First-principles data

r2SCAN meta-GGA gives In2ZrF6 in #12 a formation enthalpy of -3.04 eV/atom.
r2SCAN-L predicts that CaPd2SiP in #107 (remark: doubtful: it includes the strain energy of another functional's geometry) has a formation enthalpy of -0.81 eV/atom.
r2SCAN+D3(BJ)+SOC gives MgHg2ZnS4 in #160 (remark: doubtful: it includes the strain energy of another functional's geometry) a formation enthalpy of -0.80 eV/atom.
r2SCAN+D3(BJ) predicts that an ultrathin sheet of Ta5Te2 in #139 (number of layers: 1) has a formation enthalpy of -0.14 eV/atom.
r2SCAN meta-GGA predicts that LaCN2F in #11 has a formation enthalpy of -1.96 eV/atom.
r2SCAN+D3(BJ) gives In6Ga2TeSe5S2 in #8 (remark: doubtful: it includes the strain energy of another functional's geometry) a formation enthalpy of -0.63 eV/atom.
MACE-MPA-0 (machine-learned potential) gives Co4Pt5Cu in #123 a formation enthalpy of -0.10 eV/atom.
rev-vdW-DF2 predicts that Hf4SiP in #124 (remark: doubtful: it includes the strain energy of another functional's geometry) has a formation enthalpy of -0.88 eV/atom.
r2SCAN meta-GGA predicts that Mn6GeGa in #38 (remark: doubtful: it includes the strain energy of another functional's geometry) has a formation enthalpy of 0.05 eV/atom.
WC predicts that K2Sc2TeSeS2 in #8 has a formation enthalpy of -1.73 eV/atom.
SevenNet-0 (machine-learned potential) predicts that MnPtCuAl in #216 has a formation enthalpy of -0.49 eV/atom.
GGA-PBEsol gives ScTiSi in P4/nmm a formation enthalpy of -0.74 eV/atom.
HSE06 hybrid DFT gives Pd7Cu4In in #2 (remark: doubtful: it includes the strain energy of another functional's geometry) a formation enthalpy of -0.31 eV/atom.
optPBE-vdW predicts that Pd3In2As in #36 (remark: doubtful: it includes the strain energy of another functional's geometry) has a formation enthalpy of -0.37 eV/atom.
SCAN predicts that MgSnGeO3 in #8 (remark: doubtful: it includes the strain energy of another functional's geometry) has a formation enthalpy of -1.73 eV/atom.
HSE06 hybrid DFT gives TiAgAl2 in #119 (remark: doubtful: it includes the strain energy of another functional's geometry) a formation enthalpy of -0.13 eV/atom.